- rhombohedral B2NP [#160], (0001) in-plane biaxial strain of +1%: PBE lowest optical-branch frequency at the BZ center (negative for an imaginary mode) 295.9 1/cm
- Li2WO4 [Fd-3m], +2.4% biaxial strain in the (001) plane: PBEsol lowest optical-branch frequency at the BZ center (negative for an imaginary mode) 91.72 1/cm, average electronic part of the relative permittivity 3.377
- monoclinic ZrGeSi2O8 [#5]: rigid-ion Morse (force field) lowest optical-branch frequency at the BZ center (negative for an imaginary mode) 74.51 1/cm
- rhombohedral ordered GaP0.25As0.75 [#160]: PET-OMat-S+D3(BJ) (machine-learned potential) lowest optical-branch frequency at the BZ center (negative for an imaginary mode) 46.28 1/cm
- BiSb [R3m], +4.5% uniaxial strain along [0001], other dimensions held: PBEsol lowest optical-branch frequency at the BZ center (negative for an imaginary mode) 96.12 1/cm
- 2H-SiC, input structure: wurtzite (B4): PBEsol lowest optical-branch frequency at the BZ center (negative for an imaginary mode) 253.4 1/cm, average electronic part of the relative permittivity 7.156; vs experimental value: electronic permittivity 6.84 (2H, along c)
- HgZnSTe [P-4m2]: Stillinger-Weber (force field) lowest optical-branch frequency at the BZ center (negative for an imaginary mode) 46.08 1/cm
- In2AlSbAs2 [P3m1]: MACE-MPA-0 (machine-learned potential) lowest optical-branch frequency at the BZ center (negative for an imaginary mode) 32.57 1/cm
- trigonal ordered In0.75Ga0.25Se [#156]: PBE+D3(BJ) lowest optical-branch frequency at the BZ center (negative for an imaginary mode) 18.60 1/cm
- K2CoPtF6 [P4/mmm]: CHGNet 0.3.0 (machine-learned potential) lowest optical-branch frequency at the BZ center (negative for an imaginary mode) -169.2 1/cm
- GeSi3 [P3m1], -1.2% biaxial strain in the (0001) plane: Tersoff (force field) lowest optical-branch frequency at the BZ center (negative for an imaginary mode) 147.1 1/cm
- monoclinic ordered InP0.25As0.5Sb0.25 [#8]: PET-OMAD-S (machine-learned potential) lowest optical-branch frequency at the BZ center (negative for an imaginary mode) 36.98 1/cm
- HfZr2WC4 [Cm]: PET-OMAD-S (machine-learned potential) lowest optical-branch frequency at the BZ center (negative for an imaginary mode) 107.1 1/cm
- tetragonal KCuH3 [#140], +2.4% [110] uniaxial strain: r2SCAN (remark: doubtful: the cells may differ in a second way, such as a distortion that only some of them made, so their differences needn't come from the stated change) lowest optical-branch frequency at the BZ center (negative for an imaginary mode) 45.20 1/cm
- tetragonal Pb2ZrSnO6 [#123]: PBE lowest optical-branch frequency at the BZ center (negative for an imaginary mode) -113.2 1/cm, average electronic part of the relative permittivity 6.504, mean long-wavelength refractive index 2.550, birefringence Δn (n_e − n_o) 0.018
- CsCl-type PdAl, (110) in-plane biaxial strain of +0.5%: PBEsol lowest optical-branch frequency at the BZ center (negative for an imaginary mode) 230.4 1/cm
- tetragonal ReTcO6 [#123]: PET-OMat-S (machine-learned potential) lowest optical-branch frequency at the BZ center (negative for an imaginary mode) 38.60 1/cm
- rhombohedral BePbSSe [#160]: PBEsol lowest optical-branch frequency at the BZ center (negative for an imaginary mode) 27.68 1/cm
- hexagonal LuCo4Ni [#187]: MACE-MPA-0 (machine-learned potential) lowest optical-branch frequency at the BZ center (negative for an imaginary mode) 73.16 1/cm
- rhombohedral TiMoCSi [#160]: PET-OMat-S (machine-learned potential) lowest optical-branch frequency at the BZ center (negative for an imaginary mode) 125.1 1/cm
- trigonal ordered Mg0.5Zn0.5S [#156]: PBE lowest optical-branch frequency at the BZ center (negative for an imaginary mode) 76.47 1/cm
- SnSi9 [I-4m2], -0.5% uniaxial strain along [001]: PBEsol lowest optical-branch frequency at the BZ center (negative for an imaginary mode) 67.65 1/cm
- rhombohedral InSbNi2O6 [#146]: PBEsol lowest optical-branch frequency at the BZ center (negative for an imaginary mode) 147.0 1/cm
- orthorhombic NiCuZn2 [#47], (010) in-plane biaxial strain of +1.2%: PBE lowest optical-branch frequency at the BZ center (negative for an imaginary mode) 131.3 1/cm